According to r²SCAN, LiNa3H4 (#221) (remark: doubtful: the cell and its end members may not have kept one structure) has an energy of mixing from NaH and LiH in the Fm-3m structure of 40.39 meV/atom.